Calculated properties

| crystal | system | method | remark | log10 θ_mol,eq (fractional, non-reactive) at 250 °C |
|---|---|---|---|---|
| bare Cu(111) slab | HfCl4 adsorbed on a full inhibitor layer of butylphosphonic acid (bound by BuPO3H2 → PC4H10O3* + ½ H2; 5.4 per nm²), less one molecule per cell,, 1.48 nm² cell, gas at 10 Pa | transition-state theory on optB88-vdW//r2SCAN+rVV10 | not checked against measurements; the adsorbed precursor has a lower state, perhaps behind a barrier; the reference layer relaxed to a lower form; with estimated vibrations | -9.5 |